Calculated properties

Q: What does PET-OMat-S+D3(BJ) (machine-learned potential) give for Sr2CrNbO6 (C2/m, no. 12) (uniaxial strain ε = +2% along [010]) (remark: not the ground state)?
A: The strain energy is 3.545 meV atom⁻¹ and the uniaxial stress (tension positive) is 4.538 GPa.

Task: estimate the GGA-PBEsol result for ordered Sn0.25Si0.375Ge0.375 (Pm, no. 6) (uniaxially strained by +2% along [001], zero transverse strain).
Answer: strain energy 3.897 meV atom⁻¹ and uniaxial stress (tension positive) 2.544 GPa

Q: What does SevenNet-0 (machine-learned potential) give for Ag2SnPbBr6 (Cm, no. 8) ((001)-plane biaxial strain: +2%)?
A: The strain energy is 2.154 meV atom⁻¹ and the ⟨σ_∥⟩ (tension positive) is 0.216 GPa.

Task: estimate the r2SCAN+rVV10+SOC result for K2ThBr6 (P-31m, no. 162) (uniaxial strain ε = -2% along [11-20]).
Answer: strain energy 0.604 meV atom⁻¹ and uniaxial stress (tension positive) -0.238 GPa

Q: What does r2SCAN+D3(BJ) give for AgAuAl2O4 (P-6m2) (+2% uniaxial strain along [0001])?
A: The strain energy is 6.137 meV atom⁻¹ and the uniaxial stress (tension positive) is 9.293 GPa.

Q: What does GGA-PBEsol give for lonsdaleite Si ((0001)-plane biaxial strain: +0.75%)?
A: The strain energy is 1.508 meV atom⁻¹ and the ⟨σ_∥⟩ (tension positive) is 1.652 GPa.

Q: What does GGA-PBEsol give for Mg2HfTiN4 (P2/m, no. 10) (uniaxially strained by +1.5% along [001], zero transverse strain)?
A: The strain energy is 3.185 meV atom⁻¹ and the uniaxial stress (tension positive) is 6.757 GPa.

Q: What does r²SCAN give for Y2CS (R3m, no. 160) (-2.25% (11-20) biaxial strain, out-of-plane dimension fixed)?
A: The strain energy is 17.43 meV atom⁻¹ and the ⟨σ_∥⟩ (tension positive) is -6.713 GPa.

Task: estimate the PET-OMat-S (machine-learned potential) result for MgCdZn3S5 (R3m, no. 160) ((0001)-plane biaxial strain: -1%).
Answer: strain energy 1.632 meV atom⁻¹ and ⟨σ_∥⟩ (tension positive) -1.216 GPa

Task: estimate the PET-OMAD-S (machine-learned potential) result for LaAlSeS (Pm, no. 6) ((001)-plane biaxial strain: +0.8%).
Answer: strain energy 0.968 meV atom⁻¹ and ⟨σ_∥⟩ (tension positive) 0.821 GPa

Q: What does r²SCAN give for CsMg4PAs2 (P4/mmm, no. 123) ((100)-plane biaxial strain: +1%)?
A: The strain energy is 1.180 meV atom⁻¹ and the ⟨σ_∥⟩ (tension positive) is 0.704 GPa.

Q: What does r²SCAN give for PoO2 (Fm-3m, no. 225) (+3% (001) biaxial strain, out-of-plane dimension fixed)?
A: The strain energy is 32.10 meV atom⁻¹ and the ⟨σ_∥⟩ (tension positive) is 11.87 GPa.